First-principles data

## tetragonal SiS2, uniaxial strain ε = -4.5% along [001]
PET-MAD-S 1.6 (machine-learned potential) results
energy difference ΔE with respect to the unstrained lattice: 3.664 meV per atom
applied uniaxial stress (σ > 0 for tension): -1.140 GPa

## Zn4SSe3 (I-42m), +1% uniaxial strain along [001]
DFT-LDA results
calculated bandgap: 1.54 eV

## cubic LiTaOsSn (F-43m)
PET-OMat-S (machine-learned potential) results
Voigt–Reuss–Hill shear modulus: 82.66 GPa
modulus of elasticity (Hill average): 214.6 GPa
C11: 252.7 GPa
C12: 139.6 GPa
C44: 106.6 GPa
Poisson's ratio (Voigt–Reuss–Hill average): 0.298

## Sr2AuSb (P4/mmm)
DFT-LDA results
compression modulus: 52 GPa

## orthorhombic Mn4CN (Fdd2)
PET-OMat-S (machine-learned potential) results
compression modulus: 137 GPa

## hexagonal CsNaSe (P-6m2)
vdW-DF3-opt1 results
enthalpy of formation: -1.10 eV per atom

## tetragonal Sc3PdGa2 (P4/mmm)
MS2 results
remark: doubtful: it includes the strain energy of another functional's geometry
enthalpy of formation: -0.74 eV per atom

## orthorhombic VMo2TaS8 (Pmm2), [010]–[100] shear strain: +1.5%
r2SCAN+D3(BJ) results
lowest optical-branch frequency at the BZ center (negative for an imaginary mode): 27.16 cm-1

## cubic IrAu3 (Pm-3m)
GGA-PBEsol results
remark: without LO-TO splitting
top zone-centre optical mode: 169 cm-1

## monoclinic CaTeO4 (P2/c), in the CaWO4 lattice
GGA-PBEsol results
remark: without LO-TO splitting
top zone-centre optical mode: 798 cm-1

## orthorhombic TaTiMo2 (Cmmm), in the TaWMo2 lattice
r2SCAN+D3(BJ)-ATM results
mean density of states in a window of roughly ±0.2 eV centred on E_F: 1.088 states/eV per atom
mean Fermi velocity ⟨v_F⟩: 4.081 10⁵ m/s

## tetragonal In6As5Sb (P-4m2)
PET-OMat-S (machine-learned potential) results
Voigt–Reuss–Hill shear modulus: 23.59 GPa
modulus of elasticity (Hill average): 60.47 GPa
C11: 82.13 GPa
C12: 20.55 GPa
C13: 36.00 GPa
C33: 66.01 GPa

## hcp Cd, external pressure of 1.5 GPa
GGA-PBEsol results
lowest optical-branch frequency at the BZ center (negative for an imaginary mode): 40.24 cm-1
ab-plane electron-phonon resistivity at 300 K: 7.048 μΩ-cm
c-axis electron-phonon resistivity at 300 K: 9.914 μΩ-cm
λ: 0.463
electron MFP at 300 K: 16.10 nm
experimental value: Cd (P63/mmc) at ambient pressure: resistivity 6.8 μΩ cm (in the basal plane, 298 K), electron–phonon coupling constant 0.4 (recommended thermodynamic lambda); Cd (hexagonal, P63/mmc) at ambient pressure: resistivity 7.73 μΩ cm (single crystal, along c, 273 K)

## rhombohedral Mg2AuAl3 (R-3m)
r²SCAN results
ρ: 5.048 g/cm³
nearest-neighbor distance averaged over all atoms: 2.819 Å
lattice constant a: 5.340 Å
c: 13.05 Å
⟨d_NN⟩ (Au site, 6-fold coordination): 2.666 Å

## orthorhombic NbMo2Al9 (Fmmm)
HISS results
atomic volume: 15.0 Å³ per atom

## monoclinic SrCaY2Au4Zn4 (C2/m), -1.2% equibiaxial strain in (001)
vdW-DF-cx results
remark: doubtful: the average over energy may be far from the value at the Fermi level itself, and can even change the other way
mean density of states in a window of roughly ±0.4 eV centred on E_F: 0.609 states/eV per atom

## Ca2Pd3Cu (R-3m)
MACE-MPA-0 (machine-learned potential) results
enthalpy of formation: -0.64 eV per atom

## orthorhombic Mg2Cu3PtZn6 (Imm2)
GGA-PBEsol results
mean density of states in a window of roughly ±0.4 eV centred on E_F: 0.338 states/eV per atom
highest zone-center phonon frequency of the computed cell: 310.8 cm-1

## orthorhombic Ga3AlPAs3 (Pmm2)
HSE results
calculated lowest direct bandgap: 1.925 eV

## trigonal Nb2W3Ta4 (P-3m1)
HSE12s results
mean density of states in a window of roughly ±0.2 eV centred on E_F: 0.802 states/eV per atom

## tetragonal LiBaInBi2 (I-4m2)
HSE results
remark: doubtful: it includes the strain energy of another functional's geometry
enthalpy of formation: -0.69 eV per atom

## monoclinic RbLiCdO2 (C2/m), +3% equibiaxial strain in (001)
r2SCANh results
calculated lowest direct bandgap: 2.410 eV

## Ta2AlC MAX phase (P63/mmc), -1.2% biaxial strain in the (10-10) plane
HSE results
calculated bandgap: 0.00 eV
experimental value: unstrained Ta2AlC (211 MAX phase, P63/mmc): band gap 0 eV (a metal, no gap)

## cubic MoNiAl2 (Fm-3m), +3% (001) biaxial strain, out-of-plane dimension fixed
HSE03 results
calculated bandgap: 0.00 eV